We ran GGA-PBEsol on a single F atom adsorbed on graphene (remark: not checked against measurements) and found that its energy of adsorption from the free atom (negative for stable adsorption) is -2.051 eV.
We ran r2SCAN + transition-state theory with r2SCAN vibrations on V_{Al} in AlAu in P2₁/m, monoclinic (unit cell angle β = 92°) (remark: this method missed its lab check on diffusion in compounds; the path runs obliquely to this direction) and found that its log₁₀(D_def/(cm² s⁻¹)) at 300 °C across (100) is -8.9.
When GaCu₂Sr in R-3m, rhombohedral (orientation-averaged, single crystal, diffuse surface scattering (p = 0)) is calculated with RPBE + a Boltzmann size-effect model (remark: not checked against measurements; its bulk resistivity comes from a calculation that missed its lab check), the 295 K resistivity of a square nanowire, 5 nm × 5 nm cross-section is 69.8 μΩ-cm, the 295 K resistivity of a square nanowire, 10 nm × 10 nm cross-section is 49.2 μΩ-cm, the 295 K resistivity of a square nanowire, 20 nm × 20 nm cross-section is 38.8 μΩ-cm and the 295 K resistivity of a square nanowire, 50 nm × 50 nm cross-section is 32.9 μΩ-cm.
We ran PBE0-D3(BJ)//ωB97X-D3(BJ) on the gas-phase ion-pair formation e⁻ + WOF4(OMe2) → WOF4⁻ + Me2O⁺ + e⁻ (remark: not checked against measurements) and found that its minimum energy thermochemically required for the reaction at 0 K is 8.10 eV.
When the reaction BH3(g) → BH2* + H* (dissociative adsorption) at the two atoms of one dimer (bare Ge and bare Ge) on otherwise H-covered Ge(001)-2×1 (2.56 nm² cell) is calculated with rev-vdW-DF2//r2SCAN+rVV10 (remark: r2SCAN+rVV10 missed its lab check on barriers; other bonds change too), the reverse reaction barrier is 0.32 eV.
When the oxidative attack of H₂O₂ on the Ga–As bond of the Ga(OH)₂(H₂O)–AsH₂ cluster model of GaAs in water (non-concerted oxidation, 1 mol dm⁻³ etchant, no further explicit water molecules) is calculated with ωB97M-V/C-PCM//B3LYP-D4 (remark: this method missed its lab check; includes the metal's uptake of water; the metal may hold too few waters), the reactant-complex free energy at 25 °C, referenced to the free reactants is 9.1 kJ mol⁻¹, the Gibbs energy of the first transition state relative to the separated reactants (Ga-O forms, Ga-O breaks and H transfer, 25 °C) is 64.2 kJ/mol, the ΔG(separated reactants → intermediate) at 25 °C, with the bond still intact and a new ligand other than water on the metal is 12.4 kJ mol⁻¹ and the free energy of the product complex with respect to the isolated reactants at 25 °C is -299.6 kJ mol⁻¹.
We ran PBE0-D3(BJ) on the gas-phase reaction InCl(NH2)2 → InCl(NH2) + NH2 (remark: not checked against measurements) and found that its bond dissociation enthalpy at 298 K is 281.7 kJ mol⁻¹ and its ΔrS(298 K, 1 bar) is 164 J/(mol K).
When Ru(10-11) with adsorbed cyclo-C(CHCH₃)CHCHCHCH is calculated with rev-vdW-DF2, the ΔZPE_ads is -0.06 eV, the net atoms-in-molecules (AIM) charge of the adsorbate is -0.59 e, the ΔWF on adsorption, 0.93 nm² per adsorbate is -1.03 eV and the highest unscaled harmonic adsorbate frequency ω_max is 3069 1/cm.
When a-Al₂O₃/a-InGaZnO₄ interface with a nearby oxygen vacancy (depth in a-InGaZnO₄ = 0.7 Å, relative to interface 2) is calculated with HSE (remark: one site in one model; one charge is only metastable; a lower structure may be missing; this method missed its lab check), the E(+2/+1) − EV, with EV of amorphous InGaZnO₄ is 4.18 eV.
When an O atom (of a hydroxyl; neighbours In at 2.24 Å (which has 5 O), In at 2.26 Å (6 O), In at 2.32 Å (6 O); H at 0.984 Å; 0.98 Å from the defect) at interstitial H (charge -1; as a hydroxyl; nearest metals In at 2.3 Å, Zn at 2.5 Å, In at 2.6 Å, Zn at 2.8 Å and In at 2.9 Å) in amorphous In-Ga-Zn-O (In:Ga:Zn = 4:2:3) is calculated with r²SCAN (remark: not checked against measurements; a learned potential made the glass; metals trap two of the electrons, and in HSE06 such forms are almost never as stable as charge +1; includes a lasting rearrangement of the glass; without the cell's charged background, about 0.2 eV higher per unit of positive charge; with the core hole its sign may differ), the O 1s binding energy shift in the initial-state approximation, relative to the O mean in the pristine film is 0.67 eV and the initial-state chemical shift of the O 1s XPS binding energy from the same atom's defect-free value is 1.13 eV.
When C on Si's site next to P on Si's site in beta-Si3N4 in P63/m (charge -3, C1 symmetry) is calculated with HSE06 at r2SCAN's lattice (remark: the defect has a further local mode, which wasn't calculated; further local modes may be missing), the shortest P–N bond length at the defect is 1.527 angstrom and the ⟨d(C–N)⟩ over 2 N neighbors of the defect C is 1.508 angstrom.
We ran r2SCAN + SOC on δ-Al₃Pd₂ (remark: not checked against measurements) and found that its square of the intraband plasma energy along the a axis is 39.1 eV² and its squared Drude plasma frequency (ħω_p)² along c is 24.4 eV².